Calculated properties

Ir (Fm-3m), interstitial Br, most stable site, Br next to 4 Ir by r²SCAN => shortest Br-Ir distance 2.16 Å, distance of Br from the nearest ideal Ir site 1.67 Å